* zinc-blende InSb [F-43m], Sn on Sb's site, in the growth that favours it most: r2SCAN+rVV10 with HSE06 band edges defect formation energy ΔHD,q (q = 0, EF = EV) 0.57 eV, defect formation energy ΔHD,q (q = -1, EF = EV) 0.64 eV